Calculated properties

Crystal	Symmetry	Method	Remark	Result
Cu3In2AlO6	C2/m, monoclinic	DFT (PBEsol)	doubtful	orientationally averaged effective hole mass (harmonic average) 6.118 m_e
ZnY2O4	Fd-3m, cubic	OFR2	-	orientationally averaged effective hole mass (harmonic average) 1.049 m_e
Rb2ZnGeS4	I-42m, tetragonal	r2SCAN meta-GGA	-	orientationally averaged effective hole mass (harmonic average) 0.864 m_e
ZnPb4S2Te3	R3m, rhombohedral	DFT-LDA	-	orientationally averaged effective hole mass (harmonic average) 0.813 m_e
Ba4CaO5	I4/m	DFT (PBEsol)	-	orientationally averaged effective hole mass (harmonic average) 0.924 m_e; Voigt–Reuss–Hill shear modulus 39.28 GPa; Hill-averaged Young's modulus 100.8 GPa; C11 134.2 GPa; C12 53.78 GPa; C13 47.68 GPa
HfAuIn	F-43m, cubic	TASK	-	orientationally averaged effective hole mass (harmonic average) 0.450 m_e
In4Al3P6Bi	Cm	DFT-LDA	doubtful	orientationally averaged effective hole mass (harmonic average) 0.149 m_e
InAlS2	Cc, monoclinic	DFT (PBEsol)	-	orientationally averaged effective hole mass (harmonic average) 0.495 m_e; Voigt–Reuss–Hill shear modulus 20.49 GPa; Hill-averaged Young's modulus 51.51 GPa; Poisson's ratio from the Hill-averaged bulk and shear moduli 0.257; polycrystalline longitudinal sound velocity 4.107 km/s
Rb2NaLiS2	P-4m2, tetragonal	r²SCAN-L	-	orientationally averaged effective hole mass (harmonic average) 1.361 m_e
SrAgAsO4	Cmcm	r²SCAN+D3(BJ)	-	orientationally averaged effective hole mass (harmonic average) 1.458 m_e
RbKTl2Cu4Te4	C2/m	DFT (PBEsol)	-	orientationally averaged effective hole mass (harmonic average) 0.350 m_e; Voigt–Reuss–Hill shear modulus 18.47 GPa; Hill-averaged Young's modulus 47.40 GPa; Poisson's ratio from the Hill-averaged bulk and shear moduli 0.283; polycrystalline longitudinal sound velocity 3.067 km/s
In3GaAsSb3	R3m	HISS	doubtful: the gap is so narrow that the bands may be inverted	orientationally averaged effective hole mass (harmonic average) 0.071 m_e
MgHgO2	R-3m, rhombohedral	PBEsol+D3(BJ)	-	orientationally averaged effective hole mass (harmonic average) 1.278 m_e; C11 157.7 GPa; C12 53.73 GPa; C13 63.10 GPa; C33 441.4 GPa
Sr4Li3AgAs4	Imm2, orthorhombic	MS1	-	orientationally averaged effective hole mass (harmonic average) 0.261 m_e
AgBiSeF2	Cmcm, orthorhombic	r2SCAN meta-GGA	-	orientationally averaged effective hole mass (harmonic average) 0.508 m_e; ω_max(Γ) of the simulation cell 372.2 cm⁻¹
Ca2Nb2O7 (calcium pyroniobate)	C2/m, monoclinic	DFT (PBEsol)	doubtful	orientationally averaged effective hole mass (harmonic average) 1.782 m_e
Cs2Sn2Br5I	Amm2, orthorhombic	r2SCAN meta-GGA	-	orientationally averaged effective hole mass (harmonic average) 0.103 m_e
CsK2InCl6	R3, rhombohedral	LAK	doubtful	orientationally averaged effective hole mass (harmonic average) 5.274 m_e
Cd3PbSTe3	P3m1	r2SCAN meta-GGA	-	orientationally averaged effective hole mass (harmonic average) 0.386 m_e
CsNa2CuO2	I4/mmm, tetragonal	optB88-vdW	doubtful	orientationally averaged effective hole mass (harmonic average) 2.769 m_e
Ba4SSe3	Cmmm, orthorhombic	r²SCAN-L	-	orientationally averaged effective hole mass (harmonic average) 0.587 m_e
MgCrO4 (magnesium chromate(VI))	I41/amd, tetragonal	DFT-LDA	-	orientationally averaged effective hole mass (harmonic average) 3.479 m_e
Fr2LuAgBr6	Fm-3m, cubic	TASK	-	orientationally averaged effective hole mass (harmonic average) 0.794 m_e
Cs2HgGeS4	C2, monoclinic	DFT (PBEsol)	doubtful: two programs disagree under PBEsol	orientationally averaged effective hole mass (harmonic average) 2.042 m_e
HfZrSnS6	Cm	vdW-DF3-opt1	-	orientationally averaged effective hole mass (harmonic average) 0.663 m_e; enthalpy of mixing ΔH_mix from the C2/m end members Zr2SnS6 and Hf2SnS6 0.191 meV per atom
CuAuZnGeS4	I-4, tetragonal	mBJ	-	orientationally averaged effective hole mass (harmonic average) 1.181 m_e
SrCu2SiTe4	I222, orthorhombic	TASK	doubtful: the gap is so narrow that the bands may be inverted	orientationally averaged effective hole mass (harmonic average) 0.343 m_e
Ba3SiS4O	R3m, rhombohedral	r2SCAN meta-GGA	doubtful	orientationally averaged effective hole mass (harmonic average) 2.400 m_e
CaNbNO2	I4cm	SCAN	doubtful	orientationally averaged effective hole mass (harmonic average) 0.495 m_e
Ga3AlP3Sb	R3m	r2SCAN meta-GGA	-	orientationally averaged effective hole mass (harmonic average) 0.210 m_e; ω_max(Γ) of the simulation cell 405.8 cm⁻¹
CsRb2Br3F6	C2/m	mBEEF	-	orientationally averaged effective hole mass (harmonic average) 3.394 m_e
Li2AcBSe2S2	Fmm2, orthorhombic	AK13	-	orientationally averaged effective hole mass (harmonic average) 0.951 m_e